Simulation summary

PBEsol ΔSCF on r²SCAN+rVV10 geometries run on low-cristobalite SiO2 (101) facet terminated by single silanols at 4.9/nm², Ni atom (in C5H5Ni; bonded to 5 C, and to O of the surface) of the adsorbed product of the step O-H* + NiCp2 → O-Ni(C5H5)* + CpH, adsorbed at a surface density of 0.61 × 10¹⁴ per cm² (remark: its lab check passed, but had no case like this; its calibration, in a metal, may not carry over; the product may have lower forms; less sure, as electrons probably drifted into a level that the hole pulls down; about the mean of a spin-split line; functionals disagree widely; less sure for a transition metal in a compound) finished: BE(Ni 2p3/2) relative to E_vac of the surface prior to adsorption (single-line experimental calibration) = 860.25 eV
RPBE ΔSCF on r²SCAN+rVV10 geometries run on clean Ni(111), surface Ni atom (bonded to 9 Ni, and to Zn of the adsorbate; level with the adsorbate-free surface's top heavy atom; one of 3 alike) beside the adsorbed product of the step ZnEt2 → ZnEt* + Et*, adsorbed at a surface density of 1.20 × 10¹⁴ per cm² (remark: its lab check passed, but had no case like this; its calibration, in a metal, may not carry over; the product may have lower forms; about the mean of a spin-split line) finished: E_B(Ni 2p3/2) (E_F = 0, calibrated to one experimental line) = 851.90 eV
PBEsol ΔSCF on r²SCAN+rVV10 geometries run on β-Si3N4(0001) surface with 6.0 NH2 and 6.0 NH groups per nm², Ni atom (in C5H5Ni; bonded to 2 C, and to 3 N of the surface) of the adsorbed product of the step N-H* + NiCp2 → N-Ni(C5H5)* + CpH, adsorbed at a surface density of 0.67 × 10¹⁴ per cm² (remark: its lab check passed, but had no case like this; its calibration, in a metal, may not carry over; the product may have lower forms; less sure, as electrons probably drifted into a level that the hole pulls down; functionals disagree widely; less sure for a transition metal in a compound) finished: BE(Ni 2p3/2) relative to E_vac of the surface prior to adsorption (single-line experimental calibration) = 856.84 eV
r²SCAN ΔSCF on r²SCAN+rVV10 geometries run on pristine (010) facet of Pnma NiSi (smallest lattice constant b), surface Ni atom (bonded to 6 Si, and to Ti of the adsorbate; 1.4 Å below the adsorbate-free surface's top heavy atom) beside intact adsorbed Ti(OMe)4, adsorbed at a surface density of 0.89 × 10¹⁴ per cm² (remark: its lab check passed, but had no case like this; the thin slab distorts; the surface is metastable, as it has a lower form; partly dissociated, with a bond stretched by over 18%; its calibration, in a metal, may not carry over) finished: E_B(Ni 2p3/2) (E_F = 0, calibrated to one experimental line) = 853.50 eV